[r2SCAN+rVV10] elemental antimony (No. 229): heat of formation = 0.32 eV atom⁻¹; vs experiment: Sb (amorphous, IV explosive): formation enthalpy = 2.54 kcal/mol (298 K)
[r²SCAN] VW (Pm-3m): heat of formation = -0.08 eV atom⁻¹
[r2SCAN+rVV10] Pr6MoO12 (No. 148): heat of formation = -3.40 eV atom⁻¹
[r²SCAN] Ti6Zn5In (Immm): heat of formation = -0.26 eV atom⁻¹
[r²SCAN] RaSi6N8 (No. 44): heat of formation = -1.30 eV atom⁻¹
[r²SCAN] Ni3InH (No. 221): heat of formation = -0.14 eV atom⁻¹
[r²SCAN] Nb5Cu4Si4 (I4/m): heat of formation = -0.54 eV atom⁻¹
[r²SCAN] YAuO2 (No. 194): heat of formation = -2.44 eV atom⁻¹
[r²SCAN] In2TeS4 (No. 12): heat of formation = -0.48 eV atom⁻¹
[r²SCAN] Zr3SiO8 (No. 215): heat of formation = -3.53 eV atom⁻¹
[r²SCAN] LaTi4N6 (No. 63): heat of formation = -1.74 eV atom⁻¹
[r²SCAN] Hf4GaC2 (No. 63): heat of formation = -0.83 eV atom⁻¹
[r²SCAN] Ag3ZnF6 (P21/c): heat of formation = -1.64 eV atom⁻¹
[r2SCAN+U] Ni4(PO4)3 (No. 14): heat of formation = -1.92 eV atom⁻¹
[PBEsol] CoNiSi4 (No. 166): heat of formation = -0.56 eV atom⁻¹
[r²SCAN] V3Al2O (No. 213): heat of formation = -0.90 eV atom⁻¹